DFT results

An O atom (bonded to 1 Ga and 3 Zn; 2.98 Å from the defect) at interstitial H (charge +1; as a hydroxyl; nearest metals Ga at 2.4 Å, Zn at 2.5 Å, Ga at 2.8 Å, Zn at 2.9 Å and Ga at 3.1 Å) in a-InGaZnO (In:Ga:Zn = 3:2:1) was studied in HSE06 on r2SCAN geometries (remark: such values missed their lab check; a learned potential made the glass), where its C_Q(¹⁷O) equals -2.15 MHz.

An O atom (bonded to 3 Ga at 1.83 to 2.00 Å) in a-In-Ga-O (cation ratio In:Ga = 1:5) (pristine structure from quench run 5) was studied in LAK on r2SCAN geometries (remark: such values missed their lab check; a learned potential made the glass), where its C_Q(¹⁷O) equals 4.73 MHz.

Within LAK on r2SCAN geometries, an O atom (bonded to 2 In and 2 Zn at 1.96 to 2.20 Å) in a-In-Zn-O (cation ratio In:Zn = 1:2) (pristine structure from quench run 3) (remark: such values missed their lab check; a learned potential made the glass) is found to have a C_Q(¹⁷O) of 2.41 MHz.

Within DFT (r2SCAN), an O atom (bonded to 2 In and 2 Zn; 3.48 Å from the defect) at interstitial H (charge -1; as H on metal; nearest metals Zn at 1.7 Å, Zn at 1.7 Å, Zn at 2.1 Å, Zn at 2.6 Å and In at 3.1 Å) in amorphous In-Zn oxide (In:Zn = 1:5) (remark: such values missed their lab check; a learned potential made the glass; usually not the lowest form at this charge) is found to have a C_Q(¹⁷O) of 2.70 MHz and an electric-field-gradient (EFG) asymmetry η of 0.52.